Simulation summary

WS₂ monolayer–amorphous Mg₀.₅Si₀.₅O₁.₂₉N₀.₁₄ interface
functional: r2SCAN
remark: a learned potential made the glass; this method failed its lab check
volumetric mass density of the gate dielectric: 2.527 g/cc
electronic dielectric constant of the gate insulator: 2.503

SrTl(110)/BeTe(110) junction
functional: r²SCAN+rVV10
remark: this method failed a lab check: work of separation
ideal work of separation: 0.78 J/m^2